DFT results

[rev-vdW-DF2] surface reaction SiH2CH3* → CH3* + SiH2* on C54 TiSi2(131) (Si/Ti termination, a < b < c setting) (remark: the saddle has no imaginary mode on a rigid slab): C-Si bond length in the transition state (breaking bond) = 2.60 angstrom, q_Bader(ads) at the TS = -0.53 e, ZPE difference between transition state and initial state = -0.04 eV
[rev-vdW-DF2] reaction SiCH3* + H* → CH4* + Si* on Si/Ti-terminated Ti5Si3(0001) (remark: a stray imaginary mode, so a lower structure may lie near; the program warned about an electronic state; a lower path, on which other bonds change too, may exist; a much lower path may exist): C-Si bond length in the transition state (breaking bond) = 2.15 angstrom, d_TS(C-H), forming bond = 1.39 angstrom, ν‡ (magnitude of the imaginary frequency, fixed slab) = 1236 1/cm, q_Bader(ads) at the TS = -0.20 e, ZPE difference between transition state and initial state = -0.10 eV